formula; space group; method; formation energy [eV/atom]
Y3PtTe; P21/m; r2SCAN+rVV10; -1.15
Sr(SH)I; P63mc; r2SCAN+rVV10; -1.42
Li3RhO4; C2/m; r²SCAN; -1.61
K3Ta2S11; C2/c; r2SCAN+rVV10; -1.00
CsGaH; C2/m; r2SCAN+rVV10; -0.25
Y2GeBr2; P-3m1; r2SCAN+rVV10; -1.70
SrTeO3; Pnma; r²SCAN; -2.08
Co4NiRhIr2; P4/mmm; r²SCAN; 0.04
La3YCu4; P4/mmm; r²SCAN; -0.13
LiMgScBr6; P-31c; r2SCAN+rVV10; -1.80
La2Sn3; P4/mbm; r²SCAN; -0.79
NdPd2Ge2; I4/mmm; r²SCAN; -0.87